- hexagonal La₂O₃, Hf–N complex (Hf_La–N_O), charge +1, spin 1/2, on the O site with 6 La at a mean 2.73 Å, about C1 symmetry, nucleus: La with 6 O at 2.36 to 2.77 Å and 1 N at 2.65 Å, 2.65 Å from the atom with the most spin: HSE (remark: this charge is never the stable one; the isotropic part lacks core polarization) ¹³⁹La Fermi contact hyperfine coupling 142 MHz, axial component T of the ¹³⁹La A-tensor (A∥ = a_iso + 2T) 40.1 MHz